Simulation summary

Compound; Symmetry; Case; Theory; Remark; Result
WSnS2Te2; Cm; sheet, 1 layer; r²SCAN+rVV10; -; DOS within ~0.2 eV of EF 0.368 states/eV per atom
Ag₅Cu₄; P31m, trigonal; (101̄0)-oriented surface, t_film = 16.5 Å; N12; -; DOS within ~0.2 eV of EF 0.265 states/eV per atom
SrBiAs; Cmcm, orthorhombic; (001)-oriented surface, t_film = 6.5 Å; GGA-PBEsol; doubtful; DOS within ~0.2 eV of EF 0.697 states/eV per atom
FeCoSb₄; P2/m, monoclinic; (110)-oriented surface, t_film = 5.6 Å; LDA; -; "DOS within ~0.2 eV of EF 0.626 states/eV per atom; largest atomic spin magnetic moment 0.004 Bohr magnetons"
Ta₃In₂Se₆; R32, rhombohedral; (101̄1)-oriented surface, t_film = 15.1 Å; r²SCAN; -; DOS within ~0.2 eV of EF 0.289 states/eV per atom
SrAu2AgGe; Imm2; (100) surface, 8.8 Å film; r²SCAN; -; DOS within ~0.2 eV of EF 0.383 states/eV per atom
LaPt₂Zn₂; I4/mmm, tetragonal; (100)-oriented surface, t_film = 6.0 Å; r²SCAN+SOC; doubtful; DOS within ~0.2 eV of EF 0.333 states/eV per atom
LaPd₂GaGe; P4/nmm, tetragonal; (100)-oriented surface, t_film = 6.5 Å; HSE06; -; DOS within ~0.2 eV of EF 0.514 states/eV per atom
Mg₂LaPd₂; I4/mmm, tetragonal; (100)-oriented surface, t_film = 8.2 Å; HSE06; -; DOS within ~0.2 eV of EF 0.374 states/eV per atom
SrAu₃Sn₂; C2/m, monoclinic; (110)-oriented surface, t_film = 9.2 Å; r²SCAN; -; DOS within ~0.2 eV of EF 0.316 states/eV per atom
ordered Ba₂.₅Ca₀.₅Mg₂; P4/mmm, tetragonal; (101)-oriented surface, t_film = 12.6 Å; GGA-PBEsol; doubtful; DOS within ~0.2 eV of EF 1.239 states/eV per atom
bct elemental tin; I4/mmm, tetragonal; (101)-oriented surface, t_film = 15.4 Å; r²SCAN; -; DOS within ~0.2 eV of EF 0.549 states/eV per atom
Rh₅In₆; Immm, orthorhombic; (001)-oriented surface, t_film = 13.6 Å; HSE06; -; DOS within ~0.2 eV of EF 0.322 states/eV per atom
Co₄Pt₄Ni; I4/mmm, tetragonal; -; GGA-PBEsol; -; "DOS within ~0.2 eV of EF 0.964 states/eV per atom; spin polarization P close to the Fermi level -40.48 %; G_VRH 105.0 GPa; isotropic Young's modulus in the Voigt–Reuss–Hill (VRH) scheme 276.6 GPa; elastic constant C11 414.3 GPa; elastic constant C12 145.9 GPa"
IrCo₄; I4/m, tetragonal; (110)-oriented surface, t_film = 7.9 Å; r²SCAN; -; "DOS within ~0.2 eV of EF 0.824 states/eV per atom; spin polarization P close to the Fermi level -57.76 %; largest atomic spin magnetic moment 2.196 Bohr magnetons"
CrRu2; C2/m; (100) surface, 9.3 Å film; r²SCAN; -; DOS within ~0.2 eV of EF 1.089 states/eV per atom
Sr₂Ag₂Ge; -; (010)-cut slab, thickness ≈ 12 Å, indices referred to the ordered cell, Au substituted for the outermost Ag; GGA-PBEsol; -; DOS within ~0.2 eV of EF 0.431 states/eV per atom
HfPdCuSi₂; I4̄m2, tetragonal; (100)-oriented surface, t_film = 5.6 Å; v2-sregTM; -; DOS within ~0.2 eV of EF 0.759 states/eV per atom
Sc2BiS; R-3m; (11-20) surface, 3.8 Å film; rev-vdW-DF2; -; DOS within ~0.2 eV of EF 0.810 states/eV per atom
In₂Te; Cmcm, orthorhombic; (100)-oriented surface, t_film = 6.5 Å; r²SCAN+SOC; -; DOS within ~0.2 eV of EF 0.328 states/eV per atom
Mg₂HfGa₅; I4/mmm, tetragonal; (100)-oriented surface, t_film = 8.0 Å; HISS; -; DOS within ~0.2 eV of EF 0.398 states/eV per atom
Nb₂MoTe₆; C2/m, monoclinic; 2D sheet, 2-layer; r²SCAN+D3(BJ); -; DOS within ~0.2 eV of EF 0.310 states/eV per atom
Zr₂TiZn₃; P4/mmm, tetragonal; (101)-oriented surface, t_film = 12.2 Å; r²SCAN+SOC; -; DOS within ~0.2 eV of EF 0.873 states/eV per atom
VMoAs₄; Cm, monoclinic; -; r²SCAN+SOC; -; DOS within ~0.2 eV of EF 0.497 states/eV per atom
AgSb₃; R3̄m, rhombohedral; (112̄0)-oriented surface, t_film = 12.6 Å; r²SCAN; doubtful: the cell's symmetry or starting geometry may have kept it from a lower structure; DOS within ~0.2 eV of EF 0.574 states/eV per atom
Ti₂W; I4/mmm, tetragonal; (110)-oriented surface, t_film = 13.5 Å; optB88-vdW; -; DOS within ~0.2 eV of EF 1.595 states/eV per atom
ScAuAg; P4/mmm, tetragonal; (110)-oriented surface, t_film = 5.0 Å; GGA-PBEsol; -; DOS within ~0.2 eV of EF 0.924 states/eV per atom
Y₂CuAl₃; Cm, monoclinic; (010)-oriented surface, t_film = 11.1 Å; HSE06; doubtful; DOS within ~0.2 eV of EF 0.494 states/eV per atom
Au₂CuIn; I4/mmm, tetragonal; (100)-oriented surface, t_film = 8.3 Å; LDA; -; DOS within ~0.2 eV of EF 0.311 states/eV per atom
Ca₂NiCuSn₄; Amm2, orthorhombic; -; HSE06; -; DOS within ~0.2 eV of EF 0.306 states/eV per atom
ScHfIrPd; F4̄3m, cubic; (110)-oriented surface, t_film = 4.6 Å; GGA-PBEsol; -; DOS within ~0.2 eV of EF 0.777 states/eV per atom
HfPd₅Cu₂; I4/mmm, tetragonal; (100)-oriented surface, t_film = 4.0 Å; GGA-PBEsol; -; DOS within ~0.2 eV of EF 0.248 states/eV per atom